Calculated properties

tetragonal SnCs2Br4I2 (space group I4/mmm) by r²SCAN -> energy of formation -1.45 eV/atom
trigonal In3N2As (space group P3m1) by r²SCAN -> lattice constant a 3.744 Å, lattice constant c 9.528 Å
trigonal RhSrO6I (space group P312) by r2SCAN+rVV10 -> hole mass (harmonic mean over directions) 3.424 m_e
monoclinic Sn4Ge4SSe7 (space group Pm) by HSE -> calculated widest gap near the Fermi level 1.049 eV, calculated gap between filled and empty levels 1.049 eV
double perovskite TiLa2MgO6, silicon replacing oxygen (SiO) (site 3 of 3), 1/24 substitution by GGA-PBEsol -> net spin moment of the cell 2 μB, largest spin moment on one atom 0.557 μB
rhombohedral Ga3InP3As(11-20) (space group R3m), d_slab = 9.9 Å by MS0 (remark: doubtful: it includes the strain energy of another functional's geometry) -> surface energy 0.65 J/m2
monoclinic LaAcK2S4 (space group P2/m), barium replacing lanthanum (BaLa), 1/4 substitution by HSE -> calculated widest gap near the Fermi level 3.433 eV, calculated gap between filled and empty levels 0.102 eV, largest spin moment on one atom 0.176 μB
orthorhombic MgBaO2(001) (space group Pnma), d_slab = 12.0 Å by sX-LDA -> calculated smallest direct gap 4.050 eV
Ca2Cu3Ga2 (space group C2/m), Sn substituting for Ga, 1 in 8 by rMS-RPBEl -> density of states within about 0.4 eV of the Fermi level 0.436 states/eV per atom
trigonal RhPCl2 (space group P3m1) by HSE06+D3 -> calculated band gap 3.03 eV
orthorhombic AuCs2As (space group Cmcm), neutral cesium vacancy (VCs), 32-atom supercell by r²SCAN (remark: doubtful: the moment doesn't fit the electron count, so bands are partly filled on this k-mesh) -> net spin moment of the cell 0.750 μB, largest spin moment on one atom 0.080 μB
rhombohedral titanium (Ti) (space group R-3m), (11-20) surface plane, d_slab = 4.3 Å by GGA-PBEsol -> work function 3.44 eV; vs lab value: Ti (hcp, P63/mmc): work function 4.33 eV